Relaxed structures from a DFT study of the reaction O-AlH2(NMe3)* + H2O → O-AlH(OH)(NMe3)* + H2 (co-reactant's ligand exchange; following O-H* + AlH3(NMe3) → O-AlH2(NMe3)* + H2; the grafted Al is bonded to one O and one OH of the surface) on hydroxylated α-Al2O3(0001), with 15.3 bridging OH per nm²

They can include metastable forms, forms that only their symmetry keeps from distorting, and reference structures, such as a clean host or a free molecule. Many lattices were held, and may come from another functional. Learned potentials proposed many of the starting structures, and made any amorphous part.

A slab (50 Al, 3 C, 33 H, 1 N and 85 O atoms), relaxed in r2SCAN+rVV10 with the first 35 atoms held:
172
Lattice="12.5758 0 0 -6.2879 10.891 0 0 0 25" pbc="T T F"
Al 0.001 0 6
Al 8.085 1.556 6
Al 3.594 3.112 6
Al -0.897 4.668 6
Al 7.187 6.224 6
Al 2.696 7.78 6
Al -1.796 9.335 6
O 11.002 0.59 6.137
O 1.299 1.069 6.137
O 3.871 1.453 6.137
O 6.511 2.146 6.137
O 9.383 2.625 6.137
O -0.621 3.009 6.137
O 2.019 3.702 6.137
O 4.892 4.181 6.137
O 7.464 4.565 6.137
O -2.472 5.258 6.137
O 0.401 5.737 6.137
O 2.972 6.121 6.137
O 5.612 6.814 6.137
O -4.091 7.293 6.137
O -1.519 7.677 6.137
O 1.121 8.369 6.137
O 3.994 8.848 6.137
O 6.565 9.233 6.137
O -3.37 9.925 6.137
O -0.498 10.404 6.137
O 2.074 10.788 6.137
Al 5.39 1.038 7.002
Al 0.899 2.594 7.002
Al 8.984 4.149 7.002
Al 4.492 5.705 7.002
Al 0.001 7.261 7.002
Al -4.49 8.817 7.002
Al 3.594 10.373 7.002
Al 2.695 0.519 7.278
Al 10.78 2.074 7.279
Al 6.289 3.63 7.277
Al 1.797 5.189 7.28
Al -2.693 6.742 7.277
Al 5.388 8.3 7.279
Al 0.901 9.853 7.279
O 4.278 0.065 8.279
O 6.787 0.56 8.275
O 9.598 0.933 8.275
O -0.212 1.622 8.275
O 2.298 2.116 8.278
O 5.107 2.489 8.28
O 7.866 3.18 8.279
O 10.377 3.672 8.272
O 0.619 4.045 8.279
O 3.38 4.733 8.279
O 5.887 5.224 8.277
O 8.697 5.599 8.276
O -1.114 6.289 8.278
O 1.402 6.782 8.283
O 4.206 7.152 8.28
O 6.972 7.848 8.275
O -3.091 8.337 8.274
O -0.279 8.709 8.279
O 2.475 9.401 8.281
O 4.991 9.894 8.274
O -4.771 10.268 8.276
Al 0.001 0.001 9.149
Al 8.088 1.554 9.149
Al 3.595 3.112 9.143
Al -0.902 4.663 9.147
Al 7.185 6.226 9.136
Al -1.791 9.331 9.147
Al 2.698 7.783 9.173
Al 5.393 1.031 9.605
Al 0.896 2.596 9.61
Al 8.977 4.152 9.607
Al 4.491 5.708 9.604
Al 0.001 7.259 9.607
Al -4.49 8.818 9.601
Al 3.591 10.372 9.608
O -0.635 3.23 10.439
O 8.36 0.126 10.456
O 11.189 0.484 10.455
O 1.119 0.965 10.463
O 3.866 1.663 10.457
O 6.691 2.033 10.462
O 9.19 2.523 10.46
O 2.217 3.593 10.471
O 4.697 4.074 10.479
O 7.448 4.792 10.46
O -2.29 5.143 10.463
O 0.21 5.633 10.461
O 2.978 6.322 10.476
O 5.799 6.717 10.453
O 8.306 7.184 10.451
O -1.515 7.896 10.463
O 1.305 8.228 10.491
O 3.796 8.74 10.452
O 6.57 9.465 10.45
O -3.179 9.804 10.46
O -0.675 10.292 10.459
Al 2.696 0.492 11.388
Al 10.777 2.074 11.38
Al 6.287 3.626 11.386
Al 1.776 5.202 11.376
Al -2.687 6.732 11.393
Al 5.384 8.338 11.367
Al 0.921 9.842 11.377
Al -0.014 0.036 11.724
Al 8.059 1.586 11.717
Al 3.56 3.069 11.701
Al -0.913 4.674 11.715
Al 7.176 6.254 11.681
Al -1.804 9.341 11.709
Al 2.681 7.737 11.782
O 0.64 4.177 12.501
O 6.951 0.438 12.613
H 4.827 0.591 12.639
O 9.597 1.116 12.563
O -0.423 1.555 12.615
O 2.441 1.972 12.603
H 0.32 2.187 12.624
O 5.116 2.653 12.554
O 7.639 3.115 12.611
O -2.044 3.557 12.6
H 4.16 4.972 12.627
O 5.966 5.172 12.579
O 8.689 5.764 12.557
O -1.312 6.198 12.617
H -0.554 6.807 12.645
O 4.28 7.468 12.61
O 6.797 7.784 12.599
O -2.937 8.215 12.596
H 7.554 8.4 12.615
O -0.267 8.889 12.59
O 2.289 9.319 12.594
O 5.124 9.817 12.562
H 3.069 9.904 12.605
O -4.764 10.421 12.557
O -2.21 10.86 12.619
H 8.384 3.74 12.658
O 3.255 4.596 12.701
O 1.727 6.55 12.746
H 4.675 6.625 12.852
H 7.391 0.163 13.423
H -1.66 3.281 13.438
H -2.582 7.935 13.444
H -0.185 9.323 13.442
H 5.343 9.463 13.426
H 9.773 1.375 13.468
H 2.798 1.717 13.457
H 5.312 2.854 13.47
H 0.817 4.255 13.464
H 6.269 5.069 13.497
H 8.801 5.966 13.488
H -4.603 10.654 13.472
Al 2.439 5.709 14.161
H 6.558 7.079 14.284
H 0.037 7.578 14.542
H 2.162 8.748 14.667
H 1.523 4.506 14.781
H 3.905 5.866 14.85
O 6.51 6.452 15.036
H 5.553 6.313 15.155
H -0.247 6.145 15.535
C 0.229 7.128 15.514
C 2.343 8.283 15.639
N 1.681 6.968 15.682
H 3.419 8.14 15.758
H -0.189 7.754 16.315
H 1.972 8.926 16.449
H 1.468 5.353 17.009
C 1.956 6.328 16.978
H 3.032 6.188 17.088
H 1.582 6.953 17.799

A slab (50 Al, 3 C, 33 H, 1 N and 85 O atoms), relaxed in r2SCAN+rVV10 with the first 35 atoms held:
172
Lattice="12.5758 0 0 -6.2879 10.891 0 0 0 25" pbc="T T F"
Al 0.001 0 6
Al 8.085 1.556 6
Al 3.594 3.112 6
Al -0.897 4.668 6
Al 7.187 6.224 6
Al 2.696 7.78 6
Al -1.796 9.335 6
O 11.002 0.59 6.137
O 1.299 1.069 6.137
O 3.871 1.453 6.137
O 6.511 2.146 6.137
O 9.383 2.625 6.137
O -0.621 3.009 6.137
O 2.019 3.702 6.137
O 4.892 4.181 6.137
O 7.464 4.565 6.137
O -2.472 5.258 6.137
O 0.401 5.737 6.137
O 2.972 6.121 6.137
O 5.612 6.814 6.137
O -4.091 7.293 6.137
O -1.519 7.677 6.137
O 1.121 8.369 6.137
O 3.994 8.848 6.137
O 6.565 9.233 6.137
O -3.37 9.925 6.137
O -0.498 10.404 6.137
O 2.074 10.788 6.137
Al 5.39 1.038 7.002
Al 0.899 2.594 7.002
Al 8.984 4.149 7.002
Al 4.492 5.705 7.002
Al 0.001 7.261 7.002
Al -4.49 8.817 7.002
Al 3.594 10.373 7.002
Al 2.695 0.519 7.28
Al 10.781 2.074 7.278
Al 6.289 3.63 7.277
Al 1.798 5.189 7.28
Al -2.694 6.742 7.277
Al 5.389 8.299 7.28
Al 0.9 9.854 7.278
O 4.276 0.068 8.279
O 6.786 0.56 8.275
O 9.599 0.931 8.275
O -0.212 1.622 8.276
O 2.297 2.117 8.281
O 5.107 2.489 8.281
O 7.868 3.177 8.278
O 10.378 3.671 8.271
O 0.62 4.045 8.279
O 3.38 4.734 8.28
O 5.889 5.224 8.277
O 8.699 5.599 8.275
O -1.114 6.289 8.277
O 1.4 6.784 8.281
O 4.208 7.151 8.279
O 6.972 7.847 8.277
O -3.092 8.338 8.275
O -0.282 8.711 8.278
O 2.475 9.4 8.279
O 4.992 9.894 8.274
O -4.773 10.267 8.278
Al 8.088 1.553 9.147
Al 3.596 3.113 9.149
Al -0.899 4.663 9.145
Al 7.188 6.223 9.142
Al -1.794 9.334 9.147
Al 0 0.001 9.152
Al 2.698 7.781 9.166
Al 5.389 1.037 9.606
Al 0.9 2.596 9.613
Al 8.982 4.148 9.604
Al 4.491 5.708 9.605
Al -0.002 7.261 9.603
Al -4.493 8.818 9.605
Al 3.591 10.368 9.606
O -0.633 3.227 10.439
O 3.795 8.736 10.447
O 8.359 0.123 10.455
O 11.189 0.477 10.456
O 1.115 0.965 10.467
O 3.868 1.674 10.462
O 6.695 2.032 10.464
O 9.195 2.519 10.459
O 2.22 3.601 10.475
O 4.702 4.079 10.479
O 7.462 4.787 10.457
O -2.287 5.141 10.46
O 0.208 5.635 10.458
O 2.97 6.331 10.467
O 5.806 6.703 10.456
O 8.306 7.184 10.456
O -1.517 7.902 10.46
O 1.297 8.237 10.485
O 6.564 9.456 10.459
O -3.183 9.811 10.462
O -0.68 10.298 10.46
Al 2.694 0.51 11.392
Al 10.782 2.068 11.377
Al 6.296 3.625 11.383
Al 1.772 5.21 11.376
Al -2.683 6.735 11.379
Al 5.378 8.307 11.37
Al 0.91 9.847 11.377
Al 12.553 0.015 11.728
Al 8.065 1.577 11.715
Al 3.574 3.106 11.713
Al -0.915 4.671 11.713
Al 7.177 6.238 11.698
Al -1.813 9.352 11.708
Al 2.654 7.75 11.764
O 0.638 4.182 12.5
O 4.251 7.352 12.536
O 6.95 0.439 12.613
H 4.82 0.604 12.641
O 9.604 1.102 12.559
O -0.424 1.542 12.616
O 2.447 2.002 12.607
H 0.329 2.159 12.624
O 5.12 2.651 12.559
O 7.659 3.1 12.62
O -2.039 3.549 12.604
H 8.414 3.715 12.648
O 6.031 5.124 12.591
H 4.093 5.184 12.585
O 8.712 5.761 12.557
O -1.31 6.2 12.608
H -0.54 6.795 12.628
O 6.803 7.77 12.605
O -2.935 8.217 12.599
H 7.553 8.395 12.605
O -0.275 8.896 12.59
O 2.284 9.325 12.598
O 5.127 9.784 12.578
H 3.06 9.916 12.596
O -4.763 10.43 12.56
O -2.215 10.871 12.621
O 3.264 4.658 12.688
O 1.686 6.575 12.737
H 7.391 0.159 13.421
H -1.637 3.259 13.429
H 6.368 4.853 13.449
H -2.546 7.938 13.433
H -0.191 9.322 13.445
H 9.78 1.356 13.465
H 2.796 1.735 13.462
H 5.294 2.866 13.476
H 0.824 4.237 13.461
H 8.877 6.012 13.466
H 4.41 7.599 13.455
H 5.317 9.533 13.49
H -4.609 10.644 13.481
Al 2.409 5.736 14.146
H 6.209 7.769 14.222
H -0.167 7.46 14.553
H 1.877 8.758 14.663
H 1.558 4.49 14.775
H 3.837 6.009 14.88
O 5.656 7.989 15.011
H 5.157 7.176 15.199
H -0.324 5.965 15.482
C 0.062 6.986 15.505
C 2.056 8.323 15.649
N 1.521 6.951 15.68
H 3.134 8.296 15.818
H -0.414 7.54 16.327
H 1.587 8.936 16.432
H 1.435 5.322 17.001
C 1.839 6.334 16.976
H 2.923 6.285 17.093
H 1.408 6.923 17.797

A slab (50 Al, 3 C, 31 H, 1 N and 84 O atoms), relaxed in r2SCAN+rVV10 with the first 35 atoms held:
169
Lattice="12.5758 0 0 -6.2879 10.891 0 0 0 25" pbc="T T F"
Al 0.001 0 6
Al 8.085 1.556 6
Al 3.594 3.112 6
Al -0.897 4.668 6
Al 7.187 6.224 6
Al 2.696 7.78 6
Al -1.796 9.335 6
O 11.002 0.59 6.137
O 1.299 1.069 6.137
O 3.871 1.453 6.137
O 6.511 2.146 6.137
O 9.383 2.625 6.137
O -0.621 3.009 6.137
O 2.019 3.702 6.137
O 4.892 4.181 6.137
O 7.464 4.565 6.137
O -2.472 5.258 6.137
O 0.401 5.737 6.137
O 2.972 6.121 6.137
O 5.612 6.814 6.137
O -4.091 7.293 6.137
O -1.519 7.677 6.137
O 1.121 8.369 6.137
O 3.994 8.848 6.137
O 6.565 9.233 6.137
O -3.37 9.925 6.137
O -0.498 10.404 6.137
O 2.074 10.788 6.137
Al 5.39 1.038 7.002
Al 0.899 2.594 7.002
Al 8.984 4.149 7.002
Al 4.492 5.705 7.002
Al 0.001 7.261 7.002
Al -4.49 8.817 7.002
Al 3.594 10.373 7.002
Al 2.695 0.517 7.278
Al 10.779 2.073 7.279
Al 6.29 3.631 7.276
Al 1.798 5.191 7.278
Al -2.694 6.744 7.277
Al 5.389 8.297 7.281
Al 0.9 9.853 7.28
O 4.276 0.068 8.278
O 6.789 0.559 8.276
O 9.6 0.932 8.279
O -0.217 1.62 8.284
O 2.294 2.111 8.277
O 5.108 2.486 8.275
O 7.871 3.178 8.28
O 10.383 3.667 8.279
O 0.612 4.039 8.278
O 3.381 4.731 8.268
O 5.893 5.226 8.273
O 8.703 5.598 8.278
O -1.118 6.29 8.275
O 1.397 6.786 8.278
O 4.211 7.156 8.275
O 6.974 7.848 8.278
O -3.093 8.341 8.275
O -0.284 8.713 8.276
O 2.477 9.402 8.286
O 4.99 9.894 8.279
O -4.775 10.269 8.28
Al 8.09 1.553 9.145
Al 3.595 3.113 9.132
Al -0.902 4.667 9.144
Al 7.19 6.226 9.149
Al -1.797 9.336 9.149
Al 2.702 7.782 9.18
Al 6.285 10.885 9.15
Al 5.388 1.036 9.605
Al 0.898 2.585 9.606
Al 8.982 4.152 9.608
Al 4.5 5.712 9.596
Al -0.004 7.269 9.598
Al -4.494 8.819 9.611
Al 3.59 10.358 9.619
O 2.211 3.601 10.444
O 0.204 5.62 10.434
O 2.97 6.334 10.426
O 8.366 0.125 10.471
O 11.175 0.477 10.482
O 1.1 0.963 10.477
O 3.861 1.675 10.455
O 6.696 2.036 10.458
O 9.2 2.524 10.469
O -0.611 3.214 10.482
O 4.711 4.073 10.451
O 7.467 4.791 10.461
O -2.279 5.132 10.468
O 5.807 6.703 10.452
O 8.309 7.186 10.46
O -1.52 7.904 10.454
O 1.295 8.239 10.484
O 3.792 8.736 10.472
O 6.558 9.455 10.464
O -3.188 9.818 10.466
O -0.682 10.301 10.457
Al 1.791 5.22 11.299
Al 2.692 0.522 11.41
Al 10.771 2.073 11.388
Al 6.296 3.635 11.384
Al -2.676 6.736 11.38
Al 5.362 8.288 11.402
Al 0.907 9.844 11.385
Al 8.047 1.574 11.705
Al 3.598 3.109 11.68
Al -0.875 4.675 11.714
Al 7.174 6.255 11.711
Al -1.819 9.363 11.711
Al 6.282 10.886 11.71
Al 2.611 7.723 11.81
O 5.123 2.653 12.548
H 4.041 5.25 12.539
O 4.218 7.34 12.531
O 6.941 0.441 12.611
O 2.418 2.055 12.556
O 7.66 3.108 12.617
O -1.985 3.562 12.64
H 8.388 3.754 12.637
O 0.698 4.257 12.621
O 3.256 4.662 12.584
O 6.022 5.128 12.576
O 8.716 5.765 12.567
O -1.275 6.212 12.586
H -0.492 6.796 12.587
O 6.77 7.769 12.617
O -2.929 8.213 12.603
H 7.52 8.389 12.639
O -0.282 8.895 12.568
O 2.246 9.299 12.641
O 5.139 9.786 12.619
O -4.758 10.437 12.573
O -2.228 10.882 12.62
H 4.802 0.619 12.665
O 9.565 1.174 12.651
O -0.437 1.502 12.657
H 0.888 3.3 12.674
O 1.607 6.51 12.66
H 3.047 9.848 12.689
H 7.386 0.15 13.413
H 11.633 1.164 13.403
H 9.509 1.723 13.44
H -2.524 7.946 13.433
H -0.135 9.251 13.445
H 5.478 9.396 13.431
H 2.56 1.987 13.505
H 5.256 2.874 13.471
H -1.522 3.333 13.452
H 6.316 4.887 13.458
H 8.844 6.065 13.468
H 4.266 7.163 13.481
H -4.567 10.685 13.478
Al 2.116 5.354 14.017
H -0.228 7.512 14.523
H -1.04 5.335 14.642
H 3.324 6.242 14.744
H 2.133 3.896 14.807
H 1.304 7.976 15.28
C 0.39 7.391 15.41
N 0.747 5.972 15.541
H -0.166 4.093 15.59
C -0.47 5.143 15.552
H -0.157 7.739 16.298
H -1.086 5.377 16.433
C 1.461 5.773 16.815
H 2.347 6.406 16.829
H 1.775 4.731 16.88
H 0.802 6.024 17.656

A slab (50 Al, 3 C, 31 H, 1 N and 85 O atoms), relaxed in r2SCAN+rVV10 with the first 35 atoms held:
170
Lattice="12.5758 0 0 -6.2879 10.891 0 0 0 25" pbc="T T F"
Al 0.001 0 6
Al 8.085 1.556 6
Al 3.594 3.112 6
Al -0.897 4.668 6
Al 7.187 6.224 6
Al 2.696 7.78 6
Al -1.796 9.335 6
O 11.002 0.59 6.137
O 1.299 1.069 6.137
O 3.871 1.453 6.137
O 6.511 2.146 6.137
O 9.383 2.625 6.137
O -0.621 3.009 6.137
O 2.019 3.702 6.137
O 4.892 4.181 6.137
O 7.464 4.565 6.137
O -2.472 5.258 6.137
O 0.401 5.737 6.137
O 2.972 6.121 6.137
O 5.612 6.814 6.137
O -4.091 7.293 6.137
O -1.519 7.677 6.137
O 1.121 8.369 6.137
O 3.994 8.848 6.137
O 6.565 9.233 6.137
O -3.37 9.925 6.137
O -0.498 10.404 6.137
O 2.074 10.788 6.137
Al 5.39 1.038 7.002
Al 0.899 2.594 7.002
Al 8.984 4.149 7.002
Al 4.492 5.705 7.002
Al 0.001 7.261 7.002
Al -4.49 8.817 7.002
Al 3.594 10.373 7.002
Al 2.695 0.519 7.279
Al 10.78 2.074 7.278
Al 6.29 3.631 7.277
Al 1.798 5.189 7.28
Al -2.695 6.742 7.276
Al 5.389 8.298 7.28
Al 0.901 9.853 7.278
O 4.277 0.068 8.281
O 6.788 0.559 8.275
O 9.6 0.93 8.275
O -0.212 1.622 8.275
O 2.298 2.118 8.281
O 5.108 2.488 8.281
O 7.868 3.177 8.278
O 10.377 3.671 8.269
O 0.62 4.045 8.28
O 3.378 4.732 8.28
O 5.888 5.223 8.275
O 8.698 5.6 8.274
O -1.115 6.29 8.275
O 1.398 6.784 8.28
O 4.206 7.151 8.28
O 6.973 7.848 8.275
O -3.091 8.34 8.275
O -0.281 8.711 8.279
O 2.475 9.399 8.283
O 4.991 9.892 8.275
O -4.772 10.27 8.278
Al 0 0 9.149
Al 8.09 1.552 9.147
Al 3.597 3.114 9.147
Al -0.902 4.664 9.142
Al 7.186 6.224 9.145
Al -1.793 9.333 9.146
Al 2.697 7.778 9.173
Al 5.394 1.035 9.604
Al 0.898 2.6 9.61
Al 8.978 4.15 9.603
Al 4.49 5.711 9.607
Al -0.002 7.261 9.603
Al -4.493 8.818 9.604
Al 3.592 10.362 9.611
O -0.639 3.228 10.433
O 5.809 6.706 10.446
O 8.361 0.122 10.456
O 11.189 0.478 10.458
O 1.119 0.974 10.468
O 3.87 1.672 10.463
O 6.697 2.032 10.461
O 9.193 2.519 10.457
O 2.218 3.593 10.486
O 4.703 4.076 10.474
O 7.462 4.79 10.458
O -2.291 5.143 10.456
O 0.205 5.635 10.455
O 2.96 6.324 10.463
O 8.305 7.188 10.455
O -1.519 7.902 10.459
O 1.298 8.233 10.49
O 3.798 8.732 10.459
O 6.57 9.466 10.456
O -3.182 9.812 10.463
O -0.678 10.296 10.462
Al 2.695 0.509 11.376
Al 10.777 2.07 11.374
Al 6.302 3.629 11.377
Al 1.767 5.206 11.38
Al -2.691 6.736 11.378
Al 5.391 8.312 11.381
Al 0.913 9.844 11.378
Al 12.558 0.027 11.721
Al 8.064 1.577 11.715
Al 3.582 3.102 11.711
Al -0.921 4.674 11.704
Al 7.168 6.256 11.706
Al -1.812 9.346 11.708
Al 2.657 7.742 11.778
O 0.624 4.181 12.492
O 4.261 7.373 12.515
O 6.947 0.438 12.612
H 4.851 0.585 12.62
O 9.603 1.106 12.56
O -0.423 1.552 12.613
H 0.31 2.192 12.619
O 5.132 2.647 12.553
O 7.658 3.103 12.618
O -2.046 3.553 12.599
H 8.412 3.719 12.648
O 6.015 5.128 12.578
H 4.122 5.156 12.555
O 8.702 5.767 12.559
O -1.314 6.203 12.603
H -0.548 6.803 12.615
O 6.776 7.774 12.611
O -2.936 8.218 12.602
H 7.533 8.385 12.644
O -0.275 8.885 12.588
O 2.278 9.321 12.601
O 5.137 9.802 12.587
H 3.063 9.899 12.616
O -4.758 10.448 12.563
O -2.203 10.874 12.619
O 2.491 1.996 12.665
O 3.284 4.653 12.683
O 1.697 6.558 12.754
H 7.388 0.153 13.419
H 2.996 1.603 13.387
H -1.645 3.275 13.428
H 4.472 7.164 13.432
H -2.54 7.932 13.429
H 5.449 9.468 13.432
H 9.78 1.379 13.461
H 5.325 2.865 13.465
H 0.769 4.247 13.461
H 6.332 4.887 13.452
H 8.857 6.034 13.465
H -0.184 9.283 13.456
H -4.621 10.724 13.47
Al 2.454 5.735 14.157
H 2.024 3.477 14.605
H -0.213 7.278 14.592
H 1.778 8.678 14.603
H 3.899 6.162 14.773
O 1.651 4.32 14.882
H -0.265 5.809 15.578
C 0.068 6.847 15.551
C 1.995 8.281 15.595
N 1.533 6.887 15.682
H 3.078 8.305 15.739
H -0.406 7.41 16.369
H 1.516 8.891 16.374
C 1.921 6.335 16.992
H 1.543 5.318 17.076
H 3.011 6.317 17.059
H 1.516 6.961 17.798

A slab (50 Al, 3 C, 31 H, 1 N and 85 O atoms), relaxed in r2SCAN+rVV10 with the first 35 atoms held:
170
Lattice="12.5758 0 0 -6.2879 10.891 0 0 0 25" pbc="T T F"
Al 0.001 0 6
Al 8.085 1.556 6
Al 3.594 3.112 6
Al -0.897 4.668 6
Al 7.187 6.224 6
Al 2.696 7.78 6
Al -1.796 9.335 6
O 11.002 0.59 6.137
O 1.299 1.069 6.137
O 3.871 1.453 6.137
O 6.511 2.146 6.137
O 9.383 2.625 6.137
O -0.621 3.009 6.137
O 2.019 3.702 6.137
O 4.892 4.181 6.137
O 7.464 4.565 6.137
O -2.472 5.258 6.137
O 0.401 5.737 6.137
O 2.972 6.121 6.137
O 5.612 6.814 6.137
O -4.091 7.293 6.137
O -1.519 7.677 6.137
O 1.121 8.369 6.137
O 3.994 8.848 6.137
O 6.565 9.233 6.137
O -3.37 9.925 6.137
O -0.498 10.404 6.137
O 2.074 10.788 6.137
Al 5.39 1.038 7.002
Al 0.899 2.594 7.002
Al 8.984 4.149 7.002
Al 4.492 5.705 7.002
Al 0.001 7.261 7.002
Al -4.49 8.817 7.002
Al 3.594 10.373 7.002
Al 2.695 0.519 7.278
Al 10.78 2.074 7.278
Al 6.29 3.631 7.277
Al 1.798 5.189 7.279
Al -2.694 6.742 7.277
Al 5.389 8.298 7.28
Al 0.901 9.853 7.278
O 4.277 0.067 8.279
O 6.788 0.56 8.276
O 9.599 0.931 8.275
O -0.213 1.622 8.276
O 2.298 2.118 8.279
O 5.108 2.488 8.279
O 7.868 3.178 8.279
O 10.377 3.671 8.272
O 0.618 4.046 8.28
O 3.379 4.733 8.276
O 5.889 5.223 8.274
O 8.698 5.599 8.277
O -1.115 6.289 8.279
O 1.398 6.784 8.282
O 4.206 7.153 8.278
O 6.975 7.849 8.273
O -3.09 8.339 8.275
O -0.28 8.711 8.28
O 2.475 9.399 8.283
O 4.991 9.893 8.275
O -4.771 10.269 8.277
Al 0.001 -0.001 9.15
Al 8.089 1.553 9.148
Al 3.597 3.115 9.142
Al -0.903 4.663 9.145
Al 7.185 6.226 9.144
Al -1.793 9.334 9.146
Al 2.699 7.779 9.172
Al 5.393 1.035 9.604
Al 0.898 2.597 9.609
Al 8.975 4.151 9.606
Al 4.493 5.711 9.605
Al -0.001 7.262 9.604
Al -4.493 8.818 9.604
Al 3.592 10.365 9.61
O -0.633 3.23 10.44
O 5.811 6.712 10.437
O 8.361 0.124 10.457
O 11.189 0.479 10.458
O 1.117 0.968 10.464
O 3.867 1.668 10.458
O 6.694 2.032 10.464
O 9.194 2.521 10.46
O 2.216 3.597 10.472
O 4.699 4.072 10.469
O 7.457 4.789 10.463
O -2.289 5.141 10.462
O 0.207 5.636 10.463
O 2.965 6.326 10.459
O 8.307 7.187 10.455
O -1.515 7.9 10.463
O 1.298 8.233 10.495
O 3.796 8.735 10.46
O 6.569 9.464 10.455
O -3.181 9.809 10.462
O -0.678 10.297 10.461
Al 2.695 0.505 11.384
Al 10.78 2.071 11.376
Al 6.294 3.626 11.389
Al 1.777 5.209 11.366
Al -2.692 6.734 11.38
Al 5.39 8.312 11.381
Al 0.914 9.848 11.376
Al 12.559 0.025 11.721
Al 8.064 1.584 11.716
Al 3.572 3.091 11.7
Al -0.916 4.673 11.712
Al 7.165 6.254 11.704
Al -1.813 9.348 11.707
Al 2.668 7.748 11.779
O 0.641 4.185 12.503
H 4.132 5.122 12.536
O 5.98 5.14 12.546
O 4.262 7.407 12.526
O 6.951 0.441 12.616
H 4.823 0.603 12.635
O 9.603 1.109 12.562
O -0.419 1.551 12.615
O 2.449 1.996 12.609
H 0.331 2.173 12.614
O 5.116 2.648 12.557
O 7.648 3.104 12.621
O -2.036 3.552 12.607
O 8.699 5.764 12.56
O -1.313 6.201 12.612
H -0.548 6.802 12.616
O 6.779 7.772 12.612
O -2.931 8.215 12.605
H 7.536 8.382 12.64
O -0.276 8.9 12.599
O 2.277 9.327 12.606
O 5.136 9.808 12.585
H 3.065 9.901 12.613
O -4.76 10.435 12.56
O -2.212 10.87 12.621
H 8.386 3.738 12.662
O 3.274 4.646 12.668
O 1.715 6.561 12.753
H 7.409 0.155 13.413
H 2.829 1.722 13.448
H -1.627 3.256 13.426
H 4.513 7.04 13.388
H -2.519 7.922 13.423
H -0.206 9.363 13.437
H 5.44 9.452 13.424
H 9.777 1.379 13.464
H 5.298 2.871 13.471
H 0.822 4.23 13.461
H 6.112 5.005 13.488
H 8.841 6.038 13.466
H -4.602 10.686 13.47
Al 2.468 5.69 14.123
H -0.019 7.479 14.455
H 2.025 8.727 14.639
H 1.617 4.473 14.796
O 4.11 5.953 14.766
H -0.251 5.983 15.366
C 0.149 6.997 15.415
H 4.244 6.373 15.614
C 2.143 8.309 15.642
N 1.598 6.941 15.666
H 3.209 8.285 15.877
H -0.357 7.555 16.217
H 1.635 8.94 16.385
H 1.424 5.318 16.984
C 1.821 6.334 16.986
H 2.889 6.289 17.207
H 1.324 6.924 17.769
